First-principles data

With hybrid DFT (HSE06), we obtain for the neutral niobium self-interstitial (Nbᵢ) in triclinic Y₂Nb₂C₃ (P1̄, No. 2) (35-atom cell, μ_i = μ_i(pure element)) (remark: doubtful: it includes the strain energy of another functional's geometry) an energy of formation of 4.78 eV.
With r2SCAN-L, we obtain for a neutral ruthenium vacancy defect (Vac_Ru) in orthorhombic RuAg₂Zn₅ (Fmmm, No. 69) (32-atom cell, μ_i = μ_i(pure element)) (remark: doubtful: it includes the strain energy of another functional's geometry) an energy of formation of 0.70 eV.
Calculations on a neutral germanium vacancy defect (Vac_Ge) in trigonal CoAl₆Ge₂ (P31m, No. 157) (27-atom cell, μ_i = μ_i(pure element)) with DFT (LDA) (remark: doubtful: it includes the strain energy of another functional's geometry) yield an energy of formation of 1.53 eV.
With DFT (r2SCAN), we obtain for a neutral Zn interstitial in Rb2CaZn2Se4 (C2/m) (36-atom cell, from the pure elements) an energy of formation of 2.09 eV.
Calculations on a neutral ruthenium antisite on the ytterbium site (Ru_Yb) in tetragonal YbRu₂P₂ (I4/mmm, No. 139) (25-atom cell, μ_i = μ_i(pure element)) with MS-B86bl (remark: doubtful: it includes the strain energy of another functional's geometry) yield an energy of formation of 4.22 eV.
Calculations on a neutral Ag-on-Au antisite in SrAu3Ag2 (P6/mmm) (36-atom cell, from the pure elements) with MACE-MPA-0 (machine-learned potential) yield an energy of formation of 0.29 eV.
With MACE-MPA-0 (machine-learned potential), we obtain for the neutral mercury self-interstitial (Hgᵢ) in orthorhombic Na₂HgBr₄ (Cmmm, No. 65) (28-atom cell, μ_i = μ_i(pure element)) an energy of formation of 0.44 eV.
With PET-OMAD-S (machine-learned potential), we obtain for a neutral Ge vacancy (site 4 of 5) in SnGe11 (C222) (24-atom cell, Sn-rich) an energy of formation of 2.00 eV.
With hybrid DFT (HSE06), we obtain for the neutral nitrogen self-interstitial (Nᵢ) in cubic Hf₄BN₃ (Pm3̄m, No. 221) (32-atom cell, μ_i = μ_i(pure element)) (remark: doubtful: it includes the strain energy of another functional's geometry) an energy of formation of 1.97 eV.
Calculations on a neutral hydrogen interstitial defect (Hᵢ) in tetragonal YPd₆Al (P4/mmm, No. 123) (32-atom cell, μ_i = μ_i(pure element)) with PET-OMat-S (machine-learned potential) yield an energy of formation of -0.40 eV.
Calculations on a neutral lithium vacancy defect (Vac_Li) in orthorhombic LiTiNO (Pmmn, No. 59) (32-atom cell, μ_i = μ_i(pure element)) with DFT-PBEsol yield an energy of formation of 3.79 eV.
With hybrid DFT (HSE06), we obtain for the neutral lanthanum self-interstitial (Laᵢ) in triclinic La₂Y₃ScTe₆ (P1̄, No. 2) (36-atom cell, μ_i = μ_i(pure element)) (remark: doubtful: it includes the strain energy of another functional's geometry) an energy of formation of 1.76 eV.
Calculations on a neutral fluorine interstitial defect (Fᵢ) in hexagonal Nb₂WMoSe₈ (P6̄m2, No. 187) (36-atom cell, μ_i = μ_i(pure element)) with r2SCAN+D3(BJ) yield an energy of formation of -1.07 eV.
With vdW-DF2, we obtain for a neutral silicon vacancy defect (Vac_Si) in tetragonal ScZrSi (P4/nmm, No. 129) (24-atom cell, μ_i = μ_i(pure element)) (remark: doubtful: it includes the strain energy of another functional's geometry) an energy of formation of 2.75 eV.
With hybrid DFT (HSE06), we obtain for a neutral arsenic antisite on the tin site (As_Sn) in hexagonal Y₁₀Sn₃As₃ (P6̄2m, No. 189) (32-atom cell, μ_i = μ_i(pure element)) (remark: doubtful: it includes the strain energy of another functional's geometry) an energy of formation of -0.93 eV.
With PET-OMat-S+D3(BJ) (machine-learned potential), we obtain for a neutral phosphorus vacancy defect (Vac_P) (site 3 of 4) in monoclinic In₅NP₄ (Cm, No. 8) (30-atom cell, μ_i = μ_i(pure element)) an energy of formation of 1.76 eV.